Simulation summary

When the neutral V_Pd defect (4-fold site) in CaPd2Zn2 (I4/mmm) (30-atom simulation cell) is calculated with r2SCAN, the mean outward shift of the defect site's first shell of neighbours is -0.143 Å and the largest shift of a host atom is 0.147 Å.
We ran HSE12s on CaZnGe (P31m) and found that its density of states within about 0.4 eV of the Fermi level is 0.092 states/eV per atom.
When the neutral Se_Te defect (site 2 of 2) in Ge7S3Se2Te2 (Cm) (42-atom simulation cell) is calculated with HSE06, the theoretical widest gap near the Fermi level is 0.472 eV and the theoretical gap between filled and empty levels is 0.472 eV.
We ran vdW-DF3-opt1 on Pt9LiAg2 (P-3m1) and found that its volume is 15.1 Å³/atom.
We ran AM05 on a (11-20)-oriented surface of PtCuAl3 (P3m1) (4.2 Å thick) and found that its density of states within about 0.2 eV of the Fermi level is 0.387 states/eV per atom.
We ran HSE06 on the neutral Sc_Zr defect in ScZr2InN (P4/mmm) (supercell size: 30 atoms, reference: pure elements) (remark: doubtful: it includes the strain energy of another functional's geometry) and found that its formation energy is -0.61 eV.
We ran r2SCAN+D3(BJ) on a 2D sheet of SnZnS2 (Cm) (1L nanosheet) and found that its hole mass (harmonic mean over directions) is 0.770 m_e.
When a (100)-oriented surface of HfCo2Al5 (I4/mmm) (9.8 Å thick) is calculated with PBEsol, the density of states within about 0.2 eV of the Fermi level is 0.668 states/eV per atom.
We ran r2SCAN on the neutral V_P defect (site 3 of 4) in ordered In0.25Al0.75P (Pc) (32-atom simulation cell) and found that its net spin moment of the cell is 1 μB and its largest spin moment on one atom is 0.086 μB.
We ran r2SCAN+rVV10 on Ge2Si2C (Imm2) and found that its density of states within about 0.2 eV of the Fermi level is 0.071 states/eV per atom.
We ran LDA on a (010)-oriented surface of LaYNiCu (Amm2) (3.8 Å thick) and found that its density of states within about 0.2 eV of the Fermi level is 0.997 states/eV per atom.
We ran HSE06 on the (001) surface of MnFeGe (Pnma) (11.2 Å film) and found that its work function is 4.23 eV.
When the (001) surface of Hf2VC3 (I4/mmm) (13.3 Å film) is calculated with LDA, the density of states within about 0.2 eV of the Fermi level is 0.330 states/eV per atom.
When the neutral Al_Mg defect in Mg3Al2Se6 (R3) (33-atom simulation cell) is calculated with r2SCAN, the mean outward shift of the defect site's first shell of neighbours is -0.047 Å and the largest shift of a host atom is 0.405 Å.
We ran optB88-vdW on the (010) surface of La2RhSn4 (Amm2) (9.2 Å film) and found that its density of states within about 0.2 eV of the Fermi level is 0.539 states/eV per atom.
We ran LDA on a (110)-oriented surface of Pb5SnS6 (P2/m) (10.8 Å thick) and found that its electron affinity is 4.32 eV.